DFT results

At the HSE06 ΔSCF on r2SCAN geometries level, the aluminum-vacancy pair (Al_Y–V_O) in cubic Y2O3 [Ia-3] (charge 0, on the Y site with 6 O at 2.25 to 2.33 Å, atom: Y with 5 O at 2.22 to 2.30 Å, 2.3 Å from the defect) (remark: such values missed their lab check, which had only other elements) shows an Y 3d binding energy shift with respect to the corresponding site in the pristine bulk of -0.12 eV and an Y 3d binding energy minus its site-averaged value in the defect-free lattice of -0.15 eV.

At the r2SCAN ΔSCF level, Sc on Hf's site next to Y on Hf's site in monoclinic HfO2 [P21/c] (charge 0, atom: Y with 7 O at 2.17 to 2.36 Å, part of the defect) (remark: such values missed their lab check, which had only other elements) shows an Y 3d core-level shift with respect to Y_Hf in the -1 charge state of 0.37 eV, an initial-state component of the Y 3d XPS chemical shift, referenced to yttrium substituting for hafnium in the -1 charge state of 0.37 eV and a final-state screening term in ΔEB(Y 3d) relative to Y_Hf(q = -1) of 0.00 eV.